Simulation summary

According to rev-vdW-DF2 with HSE06 band edges, a Ti-on-Al substitution in ordered In₀.₂₅Al₀.₇₅P (P4̄3m, #215) (ordered structure, atoms exchanged with the bulk elements) (remark: not checked against measurements) has a midgap formation energy of 0.91 eV and a lowest-formation-energy charge state at midgap of 1 e.
At the HSE06 hybrid DFT level, a Sc-on-Ba substitution in rhombohedral TiBaO₃ (Δμi = 0 for all elements, relative to the elemental phases) (remark: a hybrid suits this metal reservoir poorly; not checked against measurements) shows a midgap formation energy of -0.72 eV, a lowest-formation-energy charge state at midgap of 1 e, an E_f(q = +1, EF = E_VBM) of -2.80 eV and an E_f(q = 0, EF = E_VBM) of 0.76 eV.
According to r²SCAN+rVV10 with HSE06 band edges, a Se-on-Sb substitution in ordered AlSb₀.₇₅As₀.₂₅ (P4̄3m, #215) (ordered structure, atoms exchanged with the bulk elements) (remark: not checked against measurements) has a midgap formation energy of -0.79 eV and a lowest-formation-energy charge state at midgap of 1 e.